Simulation summary

When HgZnBe2S4 (#6) is calculated with HSE06 (remark: doubtful: it includes the strain energy of another functional's geometry), the E_mix (ref. BeZnS2 and BeHgS2, both Pmn21) is 7.160 meV/atom.